Computed values

| compound | space group | method | result |
|---|---|---|---|
| Hf2MnFe3 | #194 | DFT (r2SCAN) | volume 14.7 Å³/atom |
| Pu2VCl8 | C2/m | r2SCAN+U+rVV10 | energy above hull 44 meV/atom; density 4.94 g/cm³; formation energy with spin-orbit coupling -2.150 eV/atom |